Computed values

Crystal; Case; Theory; Remark; Result
HfBr₄ on amorphous Al₂O₃ with 7.2 OH/nm²; coverage 0.90 per nm², intact; r2SCAN+rVV10; "not checked against measurements; one small patch, and a learned potential made the glass; the surface is metastable, as it has a lower form; a bond of the surface opens"; adsorption energy E_ads (negative = exothermic) -2.47 eV
tBuOH adsorbed on hydroxylated monoclinic HfO2(-111), with 2.3 terminal OH and 2.3 bridging OH per nm²; coverage 0.76 per nm², intact; ωB97M-V//r2SCAN+rVV10; not checked against measurements; adsorption energy E_ads (negative = exothermic) -1.51 eV
Si(NCO)₄ adsorbed on hydroxylated α-cristobalite SiO₂(101) with 4.9 single Si–OH groups per nm²; coverage 0.61 per nm², intact; r2SCAN+rVV10; this method missed its lab check; adsorption energy E_ads (negative = exothermic) -0.88 eV
SiF2 adsorbed on Mo(110) precovered with 10.7 O per nm²; 1.12 nm² cell; optB88-vdW//rev-vdW-DF2; "the same calculation in rev-vdW-DF2 missed its lab check on clean surfaces; the layer rearranges into a higher form than its reference, and a lower one may exist; the layer has a lower arrangement that the search missed"; "E_ads (negative if bound) -1.64 eV; shift in adsorption energy vs. the clean surface (positive if weaker) 0.71 eV"
MeOH adsorbed on Si(111), with one Cl on each top Si atom; coverage 0.87 per nm², intact; ωB97M-V//r2SCAN+rVV10; not checked against measurements; adsorption energy E_ads (negative = exothermic) -0.21 eV